Formula & Symmetry & Functional & Remark & Total magnetic moment per atom [μB per atom] \\
\hline
CuRu$_{2}$OI$_{6}$ & P2/m, No. 10 & r²SCAN+rVV10 & the magnetic order is undecided & 0.08 \\
calcium zirconium selenide (CaZrSe$_{3}$) & Cmcm, No. 63 & r²SCAN & - & 0.00 \\
Sr$_{2}$YAlO$_{5}$ & Ima2, No. 46 & r²SCAN & - & 0.00 \\
AuAl5Si4 & I4/mmm & r²SCAN & - & 0.00 \\